crystal, symmetry, system, theory, remark, hole mass (harmonic mean over directions) [m_e], measured
anatase TiO2, -, [001]–[110] shear strain: +0.75%, vdW-DF-cx, doubtful, 1.406, "unstrained TiO2 (anatase, I41/amd): hole mass 0.8 m_e (298 K)"
C6H6N2O2Te, P-1, at a pressure of 0.5 GPa, rVV10, doubtful, 2.039, -